Within TPSS, PdNiSi4 (R-3m, #166) is found to have a density of electronic states g(E) within roughly 0.2 eV on either side of the Fermi level of 0.342 states/eV per atom.